Within HISS, an As vacancy near the interface of Al2O3 on In0.5Ga0.5As(110) (7.1 Å into the In0.5Ga0.5As from interface 1, the upper (110) face of In0.5Ga0.5As against Al2O3, at a site bonded to 2 Ga + 2 In, Fermi level at the VBM of In0.5Ga0.5As, against grey As) (remark: one site in one model; not checked against measurements) is found to have a ΔE_f, charge state +1 of 2.48 eV, a ΔE_f, charge state 0 of 3.44 eV and a ΔE_f, charge state -1 of 4.13 eV.
C on O's site next to Ga on Al's site in α-Al2O3 [R-3c] (charge +3, spin 1/2, about C1 symmetry, nucleus: C with 2 O at 1.40 to 1.42 Å, 1 Ga at 2.12 Å and 1 Al at 2.16 Å, part of the defect and with the most spin) was studied in PBEsol on HSE06 geometries, where its ¹³C isotropic hyperfine parameter a_iso equals 72.6 MHz, its dipolar part of the ¹³C hyperfine interaction, (A∥ − A_iso)/2 equals 61.5 MHz and its local spin population from Voronoi analysis equals 0.531 electrons.
one Se atom on freestanding O-doped porous graphene (one C₆ ring removed, O substituting for the 6 rim atoms) was studied in transition-state theory on r²SCAN+rVV10 (remark: not checked against measurements; the atom probably desorbs more easily than it passes; assumes that the spin changes freely; rough, by a factor of ten or more; no tunnelling), where its log_10[k(25 °C)/s⁻¹] for crossing the sheet-penetration barrier from the site where it lands equals -9.7, its log10 of the attempt frequency in s⁻¹ for penetrating the sheet from the landing site, 25 °C equals 12.9, its log_10[k(400 °C)/s⁻¹] for crossing the sheet-penetration barrier from the site where it lands equals 2.9 and its log10 of the attempt frequency in s⁻¹ for penetrating the sheet from the landing site, 400 °C equals 12.9.
Within rev-vdW-DF2, NH3(ads) on Ir(100) (simulation cell of 1.19 nm² in the surface plane) (remark: at best metastable in rev-vdW-DF2; a forced packing, past saturation) is found to have an E_ads per adsorbate at 8.4 nm⁻² (average, negative = bound) of -0.53 eV.
Within rev-vdW-DF2, an ordered monolayer of the phosphonic acid C10H6F17O3P (R-PO(OH)2 → RPO3H* + H*, R = 1H,1H,2H,2H-perfluorodecyl, H* on a surface anion) on pristine (10-10) face of AlN (3.24 × 10¹⁴ molecules/cm², 1 per cell) (remark: this kind of calculation missed its lab check; protons moved, so the layer isn't quite the equation's product) is found to have a z_max(molecules) − z_max(uncoated surface), excluding H atoms of 14.1 angstrom.
The reaction Al-O + H2 → Al-H + H-O of one molecule with one Al-O bond in amorphous HfAl2O5 (mean over 3 typical bonds) was studied in r²SCAN+rVV10 (remark: this method missed its lab check on reaction energies; a learned potential made the glass; the search is unsure in glasses with a metal; many such bonds gave no path; at some sites the attacked bond doesn't fully break), where its energy of the product minus that of the free molecule plus the empty glass equals 1.82 eV.
Within PBEsol on HSE06 geometries, a complex of a substitutional Al impurity at the La site and a substitutional Y impurity at the La site in hexagonal La2O3 [P-3m1] (charge +1, spin 1/2, about C1 symmetry, nucleus: O with 1 Y at 2.30 Å, 3 La at 2.41 to 2.50 Å and 1 O at 2.47 Å, 2.47 Å from the atom with the most spin) (remark: a lower, rearranged state exists) is found to have a Fermi contact hyperfine coupling a_iso of ¹⁷O of -25.7 MHz, a ¹⁷O anisotropic HFCC A_aniso (A∥ = A_iso + 2A_aniso) of -40.3 MHz, a ¹⁷O quadrupolar coupling constant C_Q of -4.46 MHz and a local spin population from Voronoi analysis of 0.267 electrons.
SiHI2 on the Si-terminated (110) surface of Mo3Si precovered with 8.9 Cl/nm² (simulation cell of 1.35 nm² in the surface plane) was studied in r²SCAN+rVV10//rev-vdW-DF2 (remark: the same calculation in rev-vdW-DF2 missed its lab check on clean surfaces; the surface itself rearranges), where its formation energy referenced to gas-phase HI, SiH4 and H2 equals -0.69 eV.